rev-vdW-DF2 run on HfCl4 adsorbate on the clean (110) surface of tantalum, adsorbed without dissociation, 0.81/nm² (remark: partly dissociated, with a bond stretched by over 18%) finished: min. d(Hf–Ta), adsorbate Hf to surface Ta = 2.77 Å